Computed values

* La2EuRhPt2Pb3 [Amm2]: r2SCAN η of the EFG at Eu 0.17
* LaIrZn3 [Cmcm]: r2SCAN η of the EFG at La 0.88, EFG Vzz (Ir) 26.7 ×10²¹ V/m², η of the EFG at Ir 0.06
* Y2ZnGe2 [C2/m]: r2SCAN η of the EFG at Zn 0.66
* La2Ir3Ga5 [Ibam]: r2SCAN η of the EFG at La 0.03
* La5Sc [P-62m]: r2SCAN η of the EFG at Sc 0.00
* LiBaPt2Sn2 [P-3m1]: r2SCAN η of the EFG at Pt 0.00
* Ba2Au6SnSb [C2/m]: r2SCAN η of the EFG at Ba 0.13
* SrPd2Pt [R-3m]: r2SCAN η of the EFG at Pd 0.11